Simulation summary

Compound & Symmetry & Theory & Result \\
\hline
trigonal Cs3TlCa2Cl9 & P-3m1, #164 & HSE06 hybrid DFT & highest Tl on-site moment magnitude within atom-centered spheres 0.31 Bohr magnetons \\
triclinic C4H12Cu3Mo2N2O10 & P-1, #2 & HSE06 hybrid DFT & computed Eg 3.50 eV \\